Simulation summary

Q: What does PET-OMat-S (machine-learned potential) give for Ti2Mo in I4/mmm?
A: The lowest optical-branch frequency at the BZ center (negative for an imaginary mode) is 161.2 cm^-1.

Task: estimate the DFT (r2SCAN) result for VW₂S₄ in C2/m.
Answer: lowest optical-branch frequency at the BZ center (negative for an imaginary mode) 141.9 cm^-1

Task: estimate the DFT (PBEsol) result for ordered Rb₀.₅Na₀.₅ZnP in P4mm.
Answer: lowest optical-branch frequency at the BZ center (negative for an imaginary mode) 76.76 cm^-1

Q: What does DFT (PBEsol) give for ZrRuAl in P6̄2m?
A: The lowest optical-branch frequency at the BZ center (negative for an imaginary mode) is 120.4 cm^-1, the phonon resistivity ρ_ph perpendicular to c at T = 300 K is 78.51 uOhm cm, the ρ_ph(300 K) along c is 38.73 uOhm cm, the λ_ep is 0.611 and the electron mean free path λ (300 K) is 3.106 nm.